Simulation summary

With r²SCAN+rVV10 with HSE06 band edges, we obtain for tetragonal hafnium oxide (100)/cubic ScAuSn(110) a valence offset (film less substrate) of -4.15 eV and a conduction offset (film less substrate) of 2.00 eV.
Calculations on P-6c2 BaTiSi3O9(0001) on I4/mcm TlInSe2(110) with r²SCAN+rVV10 with HSE06 band edges yield a valence offset (film less substrate) of -3.29 eV and a conduction offset (film less substrate) of 0.831 eV.